DFT results

Ra$_2$CeIrO$_6$ (space group #225) / HSE06 / maximum absolute local magnetic moment on Ir (atomic-sphere integration) 0.52 μ_B
(C$_8$H$_{14}$N$_2$)Cl$_2$ (space group #2) / HSE06 / calculated direct gap E$_g$^dir 5.14 eV / calculated SOC-corrected band gap 4.95 eV
Sr$_2$NiZn$_7$ (space group #115) / r2SCAN / Sr 4d projected DOS at the Fermi level (states/eV per Sr atom) 0.82 / Ni 3d projected DOS at the Fermi level (states/eV per Ni atom) 0.67 / Zn 3d projected DOS at the Fermi level (states/eV per Zn atom) 0.007
MnIn$_2$Br$_4$ (space group #70) / r2SCAN+U+rVV10 / effective mass of electrons along the crystallographic b axis 0.53 m_e / electron m* (∥ a) 1.2 m_e / electron mass parallel to the c-axis 2.0 m_e
Cs$_3$Sn$_2$Br$_7$ (space group #139) / r2SCAN+rVV10 / electron effective mass m* 0.26 m_e
Ti$_6$NiTe$_2$ (space group #189) / r2SCAN / V$_{zz}$ at the Ni nucleus 2.57 ×10²¹ V/m² / electric field gradient asymmetry η at the nickel nucleus 0.00 / absolute value of the nuclear quadrupole coupling constant of nickel 10.1 MHz / highest ν$_{NQR}$(Ni) 5.03 MHz / V$_{zz}$ at the Te nucleus -3.83 ×10²¹ V/m² / electric field gradient asymmetry η at the tellurium nucleus 0.00
HgGaSCl (space group #156) / r2SCAN+rVV10 / number of 5d electrons per mercury atom in filled states 10 / barycentre of the filled part of the Hg 5d band referenced to the valence band edge E$_v$ -5.10 eV / number of 4s electrons per gallium atom in filled states 0.9 / barycentre of the filled part of the Ga 4s band referenced to the valence band edge E$_v$ -8.99 eV / number of 4p electrons per gallium atom in filled states 1.6 / number of 3p electrons per sulfur atom in filled states 4.5
Bi3V16O32 (space group P1) / r2SCAN+U / m*$_h$ (3° off [1$\bar{1}$0]) 10 m_e / m*$_h$ (10° off [111]) 15 m_e / m*$_h$ (9° off [11$\bar{1}$]) 31 m_e
KCrVCl6 (space group P-31c) / r2SCAN+U+rVV10 / ratio of bulk modulus to shear modulus 2.09 / longitudinal sound velocity 3.96 km/s / transverse speed of sound 2.14 km/s / Debye-averaged speed of sound 2.39 km/s / T$_{Debye}$ 240 K / κ$_{min}$ 0.52 W/mK
HfTi$_2$C (space group #166) / r2SCAN / unscreened Drude plasma energy 3.39 eV / lowest unscreened intraband plasma energy over electric-field directions 3.30 eV / first (lowest) plasmon energy 16.80 eV / fraction of incident sunlight absorbed by an opaque specimen 47 % / visible light transmission (VLT) through a 10 nm film 35 % / spectral width of the hyperbolic regime 0.00 eV
C8H15FN6O4S (space group P-1) / r2SCAN+rVV10 / number of 2p electrons per nitrogen atom in filled states 4.0 / barycentre of the filled part of the N 2p band referenced to the valence band edge E$_v$ -5.28 eV / number of 3p electrons per sulfur atom in filled states 2.7 / barycentre of the filled part of the S 3p band referenced to the valence band edge E$_v$ -4.49 eV / number of 2p electrons per fluorine atom in filled states 5.3 / barycentre of the filled part of the F 2p band referenced to the valence band edge E$_v$ -6.11 eV
Mg$_4$Pd$_2$In (space group #194) / r2SCAN / calculated band gap 0.0 eV
K$_2$PaTe$_3$ (space group #12) / r2SCAN+rVV10 / DOS effective mass m$_d$* of the conduction band 12 m_e / effective conduction band density of states (300 K) 1.1e+21 cm^-3 / splitting between the lowest CB and the next like-spin CB 0.00 eV / density-of-states mass m$_d$* for holes 29 m_e / N$_V$ (300 K) 3.9e+21 cm^-3 / energy separation to the next valence band of the same spin 0.00 eV
CrSeS (space group P21/m) / r2SCAN + spin-orbit coupling / magnetic anisotropy constant K 0.37 MJ/m³ / MCA energy 0.13 meV per magnetic atom / μ₀H_a 2.0 T / magnetic hardness parameter √(K/(μ₀M_s²)) 1.48 / upper limit of the energy product 43 kJ/m³ / net spin magnetization 0.46 T
MgTi$_{11}$O$_{20}$ (space group #8) / r2SCAN+U / magnetic moment per atom 0.0 Bohr magnetons per atom
YRu$_2$SiP (space group #107) / r2SCAN / shear modulus 107 GPa / Young's modulus E 266 GPa / negative ratio of transverse to axial strain 0.24 / crystal density 7.27 g/cc / bulk modulus of elasticity 170 GPa / universal anisotropy index A^U 0.17
LaMg$_{14}$Al (space group #38) / r2SCAN / spectral width of the hyperbolic regime 0.00 eV / average interband ε₂ between 800 and 2500 nm 77
Y6CrO12 (space group R-3) / r2SCAN / in-plane (ab) electron effective mass 14 m_e / electron mass parallel to the c-axis 4.2 m_e
YGaSn$_2$ (space group #123) / r2SCAN / distance between nearest tin atoms 3.18 angstrom / minimum Y–Ga interatomic distance 3.18 angstrom
C$_{20}$H$_{14}$Cl$_2$ (space group #14) / r2SCAN+rVV10 / V/N 10 A^3/atom
C$_{12}$H$_{16}$BN$_6$NaS$_3$ (space group #2) / r2SCAN / r2SCAN band gap without spin-orbit coupling 3.50 eV
KAu$_2$O$_4$ (space group #88) / r2SCAN / E$_{form}$ -0.6 eV atom⁻¹
Ni$_2$SiP (space group #14) / r2SCAN / V/N 12 A^3/atom
Ac$_2$CuP$_2$O (space group #12) / r2SCAN / DOS effective mass m$_d$* of the conduction band 0.71 m_e / effective conduction band density of states (300 K) 1.5e+19 cm^-3 / E$_{CB2}$ − E$_{CB1}$ 0.68 eV / hole eff. mass 0.57 m_e / density-of-states mass m$_d$* for holes 1.6 m_e / N$_V$ (300 K) 4.9e+19 cm^-3